DFT results

Within r²SCAN+rVV10, Ru2RhAgAl6 in No. 38 is found to have a density of states within about 0.2 eV of the Fermi level of 0.294 states/eV per atom.
Within PBEsol, RuFeP2 in No. 11 (under biaxial strain of -0.5% in the (001) plane) is found to have a density of states within about 0.2 eV of the Fermi level of 0.429 states/eV per atom, a spin polarisation near the Fermi level of -31.42 %, a largest spin moment on one atom of 0.304 μB, an energy relative to the unstrained cell of 0.772 meV/atom and a mean in-plane stress, positive in tension of -2.026 GPa.
TaNb2CrN4 in No. 160 was studied in PBEsol, where its density of states within about 0.2 eV of the Fermi level equals 0.420 states/eV per atom, its spin polarisation near the Fermi level equals -43.45 % and its largest spin moment on one atom equals 0.671 μB.
Within PBEsol, AlNb2Mo in No. 71 is found to have a density of states within about 0.2 eV of the Fermi level of 0.843 states/eV per atom, a mean Fermi velocity of 3.028 10⁵ m/s, a shear modulus (Hill average) of 64.32 GPa, a Young's modulus (Hill average) of 172.4 GPa, a Poisson's ratio (Hill average) of 0.340 and a longitudinal speed of sound in a polycrystal of 5.839 km/s.
RuWO5 in No. 38 (+1.5% equibiaxial strain in (100), other strain components zero) was studied in r²SCAN, where its density of states within about 0.2 eV of the Fermi level equals 0.230 states/eV per atom, its energy relative to the unstrained cell equals 8.466 meV/atom and its mean in-plane stress, positive in tension equals 7.168 GPa.
Within LDA, WPtCu in No. 107 is found to have a density of states within about 0.2 eV of the Fermi level of 0.488 states/eV per atom and a mean Fermi velocity of 4.496 10⁵ m/s.
Within rev-vdW-DF2, WRe2S6 in No. 187 is found to have a density of states within about 0.2 eV of the Fermi level of 0.719 states/eV per atom.
Co2PtNi3 in P3m1 (-3.6% biaxial strain in the (0001) plane, other dimensions held) was studied in WC, where its density of states within about 0.2 eV of the Fermi level equals 1.116 states/eV per atom, its spin polarisation near the Fermi level equals -68.53 %, its largest spin moment on one atom equals 1.717 μB, its energy relative to the unstrained cell equals 61.98 meV/atom and its mean in-plane stress, positive in tension equals -26.18 GPa.
Within PBEsol, CuZn5 in No. 65 (using the AgZn5 cell parameters) is found to have a density of states within about 0.2 eV of the Fermi level of 0.317 states/eV per atom.
Within r²SCAN+rVV10, Nb6NiPt in No. 200 is found to have a density of states within about 0.2 eV of the Fermi level of 1.092 states/eV per atom.
infinite-layer SrCuO2 in No. 123 (under biaxial strain of -1.2% in the (100) plane) was studied in PBEsol, where its density of states within about 0.2 eV of the Fermi level equals 0.177 states/eV per atom, its mean Fermi velocity equals 6.761 10⁵ m/s, its energy relative to the unstrained cell equals 2.605 meV/atom and its mean in-plane stress, positive in tension equals -2.740 GPa.
Within HSE06, CoTe in P4/nmm is found to have a density of states within about 0.2 eV of the Fermi level of 0.725 states/eV per atom and a mean Fermi velocity of 4.109 10⁵ m/s.
Within LDA, InBi in No. 123 is found to have a density of states within about 0.2 eV of the Fermi level of 0.590 states/eV per atom.
Within vdW-DF2, HfNi2Si2 in No. 139 (uniaxial strain ε = -0.75% along [100]) is found to have a density of states within about 0.2 eV of the Fermi level of 0.542 states/eV per atom, an energy relative to the unstrained cell of 0.394 meV/atom and a uniaxial stress, positive in tension of -1.022 GPa.
Within r²SCAN+rVV10, Co2PtAl4 in No. 44 is found to have a density of states within about 0.2 eV of the Fermi level of 0.437 states/eV per atom.
Si2CSn in No. 25 was studied in HSE06 (remark: doubtful: the average over energy may be far from the value at the Fermi level itself, and can even change the other way), where its density of states within about 0.2 eV of the Fermi level equals 0.304 states/eV per atom.
Within PBEsol, HfTi3CrC5 in No. 160 (-2.25% equibiaxial strain in (0001), other strain components zero) is found to have a density of states within about 0.2 eV of the Fermi level of 0.266 states/eV per atom, an energy relative to the unstrained cell of 22.13 meV/atom and a mean in-plane stress, positive in tension of -16.33 GPa.
Within r²SCAN+rVV10, Pt3SSe2Te3 in No. 156 is found to have a density of states within about 0.2 eV of the Fermi level of 0.268 states/eV per atom.
Within LAK, Ca2PdAu3Al2 in No. 156 is found to have a density of states within about 0.2 eV of the Fermi level of 0.437 states/eV per atom.
Pb2SnHg2Se5 in No. 160 was studied in HSE06, where its density of states within about 0.2 eV of the Fermi level equals 0.075 states/eV per atom.
K4Au4SnGe in C2 was studied in AM05, where its density of states within about 0.2 eV of the Fermi level equals 0.252 states/eV per atom.
eta-AuSn4 in No. 68 (uniaxial strain ε = +3% along [010]) was studied in PBEsol, where its density of states within about 0.2 eV of the Fermi level equals 0.438 states/eV per atom and its uniaxial stress, positive in tension equals 1.401 GPa.
Au6Cd in R-3 (on the lattice of Au6Ga) was studied in PBEsol, where its density of states within about 0.2 eV of the Fermi level equals 0.287 states/eV per atom.
TiRh in P4/mmm (-1% biaxial strain in the (001) plane) was studied in AM05, where its density of states within about 0.2 eV of the Fermi level equals 1.213 states/eV per atom and its mean Fermi velocity equals 3.646 10⁵ m/s.
FeZn2Al6 in P-62m (+1% biaxial strain in the (0001) plane) was studied in PBEsol, where its density of states within about 0.2 eV of the Fermi level equals 0.427 states/eV per atom, its energy relative to the unstrained cell equals 1.801 meV/atom and its mean in-plane stress, positive in tension equals 2.064 GPa.
Within r²SCAN, Pd3Cu2 in R-3m is found to have a density of states within about 0.2 eV of the Fermi level of 0.958 states/eV per atom, a shear modulus (Hill average) of 56.73 GPa, a Young's modulus (Hill average) of 153.6 GPa, an elastic constant C11 of 275.7 GPa, an elastic constant C12 of 133.8 GPa and an elastic constant C13 of 119.3 GPa.
Within PBEsol, LaAs in No. 221 is found to have a density of states within about 0.2 eV of the Fermi level of 0.555 states/eV per atom and a mean Fermi velocity of 3.550 10⁵ m/s.
Within PBEsol, La2Rh4FeSb3 in No. 115 is found to have a density of states within about 0.2 eV of the Fermi level of 0.655 states/eV per atom, a spin polarisation near the Fermi level of -15.82 %, a shear modulus (Hill average) of 44.87 GPa, a Young's modulus (Hill average) of 121.1 GPa, an elastic constant C11 of 188.7 GPa and an elastic constant C12 of 85.71 GPa.
Sr3Zn4Si2 in No. 12 (external pressure of 1.5 GPa) was studied in WC, where its density of states within about 0.2 eV of the Fermi level equals 0.393 states/eV per atom.
RuCo3Ge3Si in No. 146 was studied in PBEsol, where its density of states within about 0.2 eV of the Fermi level equals 0.632 states/eV per atom, its spin polarisation near the Fermi level equals -44.23 % and its largest spin moment on one atom equals 0.291 μB.
Within PBEsol, L12 AuCu3 in Pm-3m (+2.4% shear strain between [001] and [110]) is found to have a density of states within about 0.2 eV of the Fermi level of 0.292 states/eV per atom, a mean Fermi velocity of 8.512 10⁵ m/s, an energy relative to the unstrained cell of 1.320 meV/atom and a shear stress of 1.667 GPa.
BaAgBr6 in No. 166 was studied in PBEsol+D3(BJ), where its density of states within about 0.2 eV of the Fermi level equals 0.445 states/eV per atom.